First-principles data

When orthorhombic Ge4Se9 [Pca21, no. 29] is calculated with r2SCAN+rVV10, the single-crystal elastic constant C11 is 54.6 GPa, the single-crystal elastic constant C12 is 9.1 GPa, the single-crystal elastic constant C13 is 2.9 GPa, the single-crystal elastic constant C22 is 47.8 GPa, the single-crystal elastic constant C23 is 4.8 GPa and the single-crystal elastic constant C33 is 15.6 GPa.

When orthorhombic cesium lead aluminum selenide (CsPbAlSe3) [Cmcm, no. 63] is calculated with r2SCAN+rVV10, the E_above_hull is 81 meV per atom, the E_coh per atom is 3.69 eV/atom, the crystallographic density D_x is 5.11 g/cm3 and the formation energy with SOC is -1.028 eV/atom.